DFT results

compound	symmetry	system	method	remark	E<sub>b</sub>(solute–vacancy), with E<sub>b</sub> > 0 for attraction [eV]
dimolybdenum carbide	Pbcn	ruthenium diffusion by exchange with a vacancy, replacing molybdenum, paired with a molybdenum vacancy, with a < c < b	optB86b-vdW on r²SCAN geometries	not checked against measurements	0.36
Nb<sub>4</sub>N<sub>3</sub>	I4/mmm	copper diffusion by exchange with a vacancy, substitutional on the Nb site, paired with V_Nb	RPBE on r²SCAN geometries	not checked against measurements	0.23
hafnium nitride	Fm-3m	zinc diffusion by exchange with a vacancy, substitutional on the Hf site, paired with V_Hf	PBEsol on r²SCAN geometries	not checked against measurements	0.11
TiB2	P6/mmm	W migration by the vacancy mechanism, on Ti's site, paired with a vacancy of Ti	RPBE on r²SCAN geometries	not checked against measurements; may not be converged with the cell's size	0.55
ruthenium aluminide	Pm-3m	tungsten diffusion by exchange with a vacancy, substitutional on the Al site, paired with V_Al	optB86b-vdW on r²SCAN geometries	not checked against measurements; the vacancy wasn't relaxed in its final electronic state	-0.10
dimolybdenum nitride	I4<sub>1</sub>/amd	aluminum diffusion by exchange with a vacancy, substitutional on the Mo site, paired with V_Mo	PBEsol on r²SCAN geometries	not checked against measurements; the host's order may not be its lowest; the perfect host can distort, which makes this less sure; may not be converged with the cell's size	0.01
titanium disilicide	Fddd	gold diffusion by exchange with a vacancy, on the Si sublattice, in a pair with one Si vacancy, cell setting with a < b < c	r²SCAN	not checked against measurements	0.92
titanium carbide	Fm-3m	silver diffusion by exchange with a vacancy, substitutional on the C site, paired with V_C	r²SCAN	not checked against measurements	0.12
MoSi2	I4/mmm	W migration by the vacancy mechanism, on Mo's site, paired with a vacancy of Mo	optB86b-vdW on r²SCAN geometries	not checked against measurements; may not be converged with the cell's size; a structure wasn't relaxed in its final electronic state	0.04
tungsten carbide	P-6m2	copper diffusion by exchange with a vacancy, substitutional on the W site, paired with V_W	optB86b-vdW on r²SCAN geometries	not checked against measurements	0.62
tantalum disilicide	P6<sub>2</sub>22	germanium diffusion by exchange with a vacancy, substitutional on the Si site, paired with V_Si	PBEsol on r²SCAN geometries	not checked against measurements	0.18
nickel monosilicide	Pnma	gold diffusion by exchange with a vacancy, Si-site species + V_Si pair, cell setting with b < a < c	optB86b-vdW on r²SCAN geometries	not checked against measurements	-0.08
cobalt disilicide	Fm-3m	aluminum diffusion by exchange with a vacancy, substitutional on the Si site, paired with V_Si	optB86b-vdW on r²SCAN geometries	not checked against measurements; a structure wasn't relaxed in its final electronic state	0.11
NbC	Fm-3m	Co migration by the vacancy mechanism, on Nb's site, paired with a vacancy of Nb	r²SCAN	not checked against measurements	-0.02
nickel monoaluminide	Pm-3m	silver diffusion by exchange with a vacancy, substitutional on the Ni site, paired with V_Ni	PBEsol on r²SCAN geometries	not checked against measurements	0.07
Ti<sub>2</sub>CN	I4<sub>1</sub>/amd	ruthenium diffusion by exchange with a vacancy, ordered alloy, substitutional on the Ti site, paired with a Ti vacancy	PBEsol on r²SCAN geometries	not checked against measurements	0.30